DFT results

We ran r2SCAN+D3(BJ) on ZrSeTe (P3m1) and found that its formation energy is -1.3 eV per atom.
We ran LDA on K2Sn2O5 (C2/m) (remark: doubtful: it includes the strain energy of another functional's geometry) and found that its formation energy is -1.8 eV per atom.
When NpCo2 (R-3m) is calculated with SCAN+rVV10 (remark: doubtful: it includes the strain energy of another functional's geometry), the formation energy is 0.2 eV per atom.
We ran PET-OMat-S (machine-learned potential) on Ru2N (I41/amd) and found that its formation energy is 0.4 eV per atom.